Computed values

With DFT (r2SCAN), we obtain for AlPaTiO6 in P-31c, trigonal a me* in the ab plane of 7.7 m_0 and an electron effective mass along [001] of 6.5 m_0. Calculations on Sr2PdIrO6 in C2/m, monoclinic with DFT (r2SCAN) yield a mean net atomic charge of Sr from Bader analysis of 1.62 e, a mean net atomic charge of Pd from Bader analysis of 0.91 e, a mean net atomic charge of Ir from Bader analysis of 2.22 e and a mean net atomic charge of O from Bader analysis of -1.06 e. Calculations on Ti2CoNiRh2Al2 in P-4m2, tetragonal with DFT (r2SCAN) yield a Ti-3d N(EF) per eV per Ti atom of 0.66, a Co-3d N(EF) per eV per Co atom of 0.28, a Ni-3d N(EF) per eV per Ni atom of 0.84, a Rh-4d N(EF) per eV per Rh atom of 0.44 and an Al-3p N(EF) per eV per Al atom of 0.30. Calculations on C7H7CaNO6 in C2/c with r2SCAN+rVV10 yield a H 1s electron count per atom (filled states) of 0.5 and a VBM-referenced center of mass of the occupied H 1s partial DOS of -5.75 eV.